| crystal | symmetry | method | remark | lowest photon energy with direct absorption coefficient α_dir ≥ 1 μm⁻¹ [eV] | calculated absorption onset relative to the band gap [eV] | lowest photon energy with direct absorption coefficient α_dir ≥ 10 μm⁻¹ [eV] | 589 nm absorption coefficient due to k-conserving transitions [per μm] | ideal solar conversion efficiency of a 0.5 micron thick PV cell without phonon-assisted absorption [%] |
|---|---|---|---|---|---|---|---|---|
| Na2RhH5 | Pnma | r2SCAN shifted to the HSE06 gap | - | 4.14 | 0.18 | 4.23 | 0.00 | 0.0 |
| YMnPaO6 | P312 | r2SCAN+U shifted to the HSE06 gap | - | 3.45 | 0.24 | 3.60 | 0.00 | 1.6 |
| Na4Mg(SCN)6 | P-31c | r2SCAN shifted to the HSE06 gap | - | 5.52 | 0.11 | 5.65 | 0.00 | 0.0 |
| RbH2PO3S | Cm | r2SCAN shifted to the HSE06 gap | - | 6.03 | 0.11 | 6.94 | 0.00 | 0.0 |
| Mg2(BO3)F | R-3c | r2SCAN shifted to the HSE06 gap | - | 6.75 | 0.54 | 9.05 | 0.00 | 0.0 |
| CoVO3 | P-1 | r2SCAN+U shifted to the HSE06 gap | - | 2.77 | 0.03 | 3.68 | 0.00 | 7.2 |
| C4H2N5NaO | P21/c | r2SCAN+rVV10 shifted to the HSE06 gap | - | 5.13 | 0.08 | 5.16 | 0.00 | 0.0 |
| Cs3Tb2YSe6 | C2/m | r2SCAN+rVV10 shifted to the HSE06 gap | 4f levels left out | 3.31 | 0.73 | 3.40 | 0.00 | 1.7 |
| C11H18O4 | P21 | r2SCAN+rVV10 shifted to the HSE06 gap | - | 6.25 | 0.08 | 6.55 | 0.00 | 0.0 |
| SrNi2TeO6 | R3 | r2SCAN+U shifted to the HSE06 gap | - | 4.17 | 0.83 | 4.63 | 0.00 | 0.3 |
| Cs2TcBr4Cl2 | C2/m | r2SCAN+rVV10 shifted to the HSE06 gap | - | 2.94 | 0.04 | 3.03 | 0.00 | 5.3 |
| CsAgCaCl4 | P21/m | r2SCAN+rVV10 shifted to the HSE06 gap | - | 5.18 | 0.22 | 6.21 | 0.00 | 0.0 |